Computed values

formula; system; theory; remark; result
gas-phase reaction Sc(iPr-amd)3 + H2O → Sc(OH)(iPr-amd)2 + HiPr-amd; iPr-amd: N,N'-diisopropylacetamidinato; ωB97M-V//PBE0-D3(BJ); not checked against measurements; "ΔrH(298 K) 35.1 kJ/mol; reaction Gibbs free energy at 298 K and 1 bar 7 kJ/mol; reaction Gibbs free energy at 500 K and 1 bar -13 kJ/mol; reaction Gibbs free energy at 700 K and 1 bar -34 kJ/mol"
gas-phase reaction Al(N(CH3)2)2(CH3O) → AlH(N(CH3)2)2 + HCHO; -; r2SCAN-D4//PBE0-D3(BJ); not checked against measurements; heat of reaction, ΔH, at 298 K 215.2 kJ/mol
the gas-phase reaction GeH3(OtBu) → GeH2 + tBuOH; -; r2SCAN-D4//PBE0-D3(BJ); not checked against measurements; ΔrH(298 K) 180.8 kJ/mol
gas-phase reaction Al(CH3CH(CH3)O)(CH3)2 + cyclo[OSiH2OSiH2OSiH2OSiH2] → Al(OSiH2OSiH2OSiH2OSiH2OCH(CH3)2)(CH3)2; "second reactant: a molecular model of a siloxane ring of four Si; surface modeled: silica"; PBE0-D3(BJ)//ωB97X-D3(BJ); "not checked against measurements; the new group bends back onto the metal, which a surface may not allow; the bond is only partly broken in the product"; reaction enthalpy ΔH_r (298 K) -107.1 kJ/mol
gas-phase reaction GeH3(nPr) → GeH4 + propene; -; ωB97M-V//PBE0-D3(BJ) in PySCF; not checked against measurements; ΔrH(298 K) 101.0 kJ/mol
the gas-phase ligand exchange NbF5 + SiH(CH3)3 → NbHF4 + SiF(CH3)3; -; CCSD(T)//ωB97X-D3(BJ); not checked against measurements; reaction enthalpy ΔH_r (298 K) 5.0 kJ/mol
the gas-phase ligand exchange PtCl2(CO)2 + Si2H6 → PtHCl(CO)2 + SiH3SiH2Cl; -; ωB97M-V//ωB97X-D3(BJ); not checked against measurements; "reaction enthalpy ΔH_r (298 K) -67.6 kJ/mol; ΔG_r at 1 bar and 100 °C -78.5 kJ/mol; ΔG_r at 1 bar and 200 °C -81.3 kJ/mol; ΔG_r at 1 bar and 300 °C -84.0 kJ/mol; ΔG_r at 1 bar and 400 °C -86.7 kJ/mol"
gas-phase reaction HfCpCl3 + Si(CH3)(OSiH3)3 → Hf(CH3)Cl3 + Si(OSiH3)3(cyclo[CHCHCHCHCH]); "second reactant: a molecular model of a methyl; surface modeled: a low-k organosilicate"; ωB97M-V//ωB97X-D3(BJ); not checked against measurements; "reaction enthalpy ΔH_r (298 K) 182.3 kJ/mol; ΔG_r at 1 bar and 100 °C 179.1 kJ/mol; ΔG_r at 1 bar and 200 °C 178.3 kJ/mol; ΔG_r at 1 bar and 300 °C 177.4 kJ/mol; ΔG_r at 1 bar and 400 °C 176.5 kJ/mol"
gas-phase reaction Al(Me-amd)(C2H5)2 → AlH(Me-amd)(C2H5) + C2H4; Me-amd: N,N'-dimethylacetamidinate; optB88-vdW//PBE0-D3(BJ); the same calculation in ωB97M-V missed its lab check; heat of reaction, ΔH, at 298 K 111.4 kJ/mol
protolytic elimination of H2 from AlH(CH3)2 + N2H4 to form Al(NH2NH)(CH3)2 in the gas phase; -; PW6B95-D3(BJ)//ωB97X-D3(BJ); -; reaction enthalpy ΔH_r (298 K) -90.4 kJ/mol
the gas-phase reaction SiH3F → SiH2F + H; -; r2SCAN-D4//PBE0-D3(BJ); not checked against measurements; heat of reaction, ΔH, at 298 K 374.3 kJ/mol
the gas-phase reaction Nb(CH3O)5 → NbO(CH3O)4 + CH3; -; r2SCAN+rVV10//PBE0-D3(BJ); not checked against measurements; heat of reaction, ΔH, at 298 K 329.0 kJ/mol
the gas-phase reaction SiCl3(NHEt) → SiHCl3 + HN=CHMe; -; CCSD(T)//PBE0-D3(BJ); not checked against measurements; ΔrH(298 K) 161.7 kJ/mol
gas-phase reaction Al(CH3CH(CH2)CH3)2(acac) → Al(CH3CH(CH2)CH3)(acac)(CH3) + CH3CHCH2; acac: acetylacetonate; ωB97M-V//PBE0-D3(BJ); not checked against measurements; heat of reaction, ΔH, at 298 K 80.2 kJ/mol
the gas-phase reaction WBr6 + H2 → WHBr5 + HBr; -; ωB97M-V//PBE0-D3(BJ); not checked against measurements; "ΔrH(298 K) 28.4 kJ/mol; reaction Gibbs free energy at 298 K and 1 bar 8 kJ/mol; reaction Gibbs free energy at 500 K and 1 bar -5 kJ/mol; reaction Gibbs free energy at 700 K and 1 bar -18 kJ/mol"
gas-phase reaction cymene → cyclo[C(C(CH3)2)CHCHC(CH3)CHCH] + H; cymene: p-cymene; PBE0-D3(BJ); not checked against measurements; "heat of reaction, ΔH, at 298 K 340.3 kJ/mol; molar reaction entropy at 298 K, 1 bar 122 J/(mol K)"
the gas-phase ligand exchange B(CH3)3 + Zn(C2H5)2 → B(CH2CH3)(CH3)2 + Zn(C2H5)(CH3); -; PBE0-D3(BJ)//ωB97X-D3(BJ); not checked against measurements; reaction enthalpy ΔH_r (298 K) -12.0 kJ/mol
gas-phase reaction ZnH(OEt) → ZnH2 + MeCHO; -; ωB97M-V//PBE0-D3(BJ); not checked against measurements; "ΔrH(298 K) 101.1 kJ/mol; reaction Gibbs free energy at 298 K and 1 bar 62 kJ/mol; reaction Gibbs free energy at 500 K and 1 bar 33 kJ/mol; reaction Gibbs free energy at 700 K and 1 bar 5 kJ/mol"
gas-phase reaction SiH2I2 → SiHI2 + H; -; r2SCAN-D4//PBE0-D3(BJ); not checked against measurements; heat of reaction, ΔH, at 298 K 341.9 kJ/mol
gas-phase reaction B(iBu)Cl2 → BHCl2 + Me2C=CH2; -; r2SCAN-D4//PBE0-D3(BJ); not checked against measurements; ΔrH(298 K) 126.4 kJ/mol
gas-phase reaction WO2I → WO2 + I; -; rev-vdW-DF2//PBE0-D3(BJ); not checked against measurements; heat of reaction, ΔH, at 298 K 318.8 kJ/mol
gas-phase reaction LaI3 + H2O → LaI2(OH) + HI; -; r2SCAN-D4//PBE0-D3(BJ); not checked against measurements; ΔrH(298 K) 29.3 kJ/mol
the gas-phase reaction AlH2(iPr-amd) → AlH2 + iPr-amd; iPr-amd: N,N'-diisopropylacetamidinate; ωB97M-V//PBE0-D3(BJ); not checked against measurements; heat of reaction, ΔH, at 298 K 515.0 kJ/mol
gas-phase reaction ZnMe(OEt) → ZnHMe + MeCHO; -; PBE0-D3(BJ); not checked against measurements; "ΔrH(298 K) 107.6 kJ/mol; ΔS of reaction at T = 298 K and p = 1 bar 134 J/(mol K)"
gas-phase reaction BH2N(CH3)2 → CH3NCH2 + BH3; -; rev-vdW-DF2//PBE0-D3(BJ); not checked against measurements; heat of reaction, ΔH, at 298 K 257.8 kJ/mol
gas-phase protolysis Ir(Me-amd)(CO)2 + N2H4 → Ir(NH2NH)(CO)2 + HMe-amd; HMe-amd: N,N'-dimethylacetamidine, Me-amd: N,N'-dimethylacetamidinate; r2SCAN-D4//ωB97X-D3(BJ); the same calculation in ωB97M-V missed its lab check on transition metals' reaction enthalpies; reaction enthalpy ΔH_r (298 K) 49.9 kJ/mol
gas-phase reaction Si(CH3)3(OC(CH3)(CHC(CH3)(O))) → Si(CH2)(CH3)(OC(CH3)(CHC(CH3)(O))) + CH4; -; ωB97M(2)//PBE0-D3(BJ); not checked against measurements; heat of reaction, ΔH, at 298 K 138.5 kJ/mol
gas-phase reaction Rh(allyl)(cod) + H2 → RhH(cod) + propene; cod: 1,5-cyclooctadiene; PBE0-D3(BJ); not checked against measurements; "ΔrH(298 K) 105.3 kJ/mol; ΔS of reaction at T = 298 K and p = 1 bar 71 J/(mol K)"
gas-phase protolysis Al(CH3CH(CH3)O)(CH3)2 + HCl → Al(CH3)2Cl + CH3CH(CH3)OH; -; ωB97M-V//ωB97X-D3(BJ); -; "reaction enthalpy ΔH_r (298 K) -26.9 kJ/mol; ΔG_r at 1 bar and 100 °C -35.1 kJ/mol; ΔG_r at 1 bar and 200 °C -38.0 kJ/mol; ΔG_r at 1 bar and 300 °C -41.0 kJ/mol; ΔG_r at 1 bar and 400 °C -44.0 kJ/mol"
gas-phase protolysis Ru(EtCp)(dmpd) + HCl → Ru(dmpd)Cl + EtCpH; EtCpH: 1-ethylcyclopentadiene, dmpd: 2,4-dimethylpentadienyl; r2SCAN-D4//ωB97X-D3(BJ); the same calculation in ωB97M-V missed its lab check on transition metals' reaction enthalpies; reaction enthalpy ΔH_r (298 K) 133.2 kJ/mol
gas-phase reaction Mo(NEtMe)4 → MoH(NEtMe)3 + MeN=CHMe; -; ωB97M(2)//PBE0-D3(BJ); "not checked against measurements; a ground state's spin is unsure"; ΔrH(298 K) 172.6 kJ/mol
gas-phase reaction NHCHCHNH → NHCHCHN + H; -; PBE0-D3(BJ); -; "heat of reaction, ΔH, at 298 K 369.4 kJ/mol; molar reaction entropy at 298 K, 1 bar 126 J/(mol K)"